Calculated properties

PBEsol run on one Ir atom adsorbed on the bare (0001) surface of α-Al₂O₃ (remark: the same calculation in r2SCAN+rVV10 missed its lab check on metal adatoms) finished: ΔE_ads from the free atom (negative = exothermic) = -2.521 eV